Crystal; Space group; System; Functional; Result
trigonal Ag2Rh3Sb; P-3m1; +2.4% biaxial strain in the (0001) plane, other dimensions held; DFT-HSE06; "density of states N(E) averaged over approximately EF ± 0.2 eV 0.601 states/eV per atom; energy relative to the unstrained structure 21.36 meV/atom; average in-plane stress (σxx + σyy)/2 (tensile > 0) 8.440 GPa"
tetragonal NbTaHf2C4; I4/mmm; -; DFT-PBEsol; "density of states N(E) averaged over approximately EF ± 0.2 eV 0.289 states/eV per atom; Hill shear modulus 211.6 GPa; Young's modulus E in the Hill approximation 510.9 GPa; elastic tensor component C11 640.2 GPa; elastic tensor component C12 111.8 GPa; elastic tensor component C13 118.3 GPa"